| Compound | Symmetry | System | Method | Shortest F-Cu distance [Å] | Displacement of F off the lattice site [Å] |
|---|---|---|---|---|---|
| Cu | Fm-3m | substitutional Ni-F pair (both on Cu sites), 108 sites, pair separation 3.00 Å, site-to-site distance 2.53 Å, zero shared host neighbours | DFT (r2SCAN) | 2.18 | 0.46 |